Calculations on a two-dimensional structure of monoclinic Ga2Te5 in C2/m (2-layer-thick film) with LDA yield an E_vac − E_CBM of 4.4 eV. Calculations on the neutral Rh vacancy (site 2 of 5) in tetragonal CrFeRh14 in P4/mmm (relative to the pure elements, supercell of 32 atoms) with r2SCAN yield an energy of formation of 1.6 eV. With TM, we obtain for the (100) surface of ScPtIn2 in I4/mmm (11.2 Å film) an electronic density of states near the Fermi level (within about 0.2 eV) of 0.560 states/eV per atom. With HSE06, we obtain for the (100) surface of Mg2ZnO3 in P4/nmm (9.0 Å film) a specific surface energy of 2.1 J m⁻².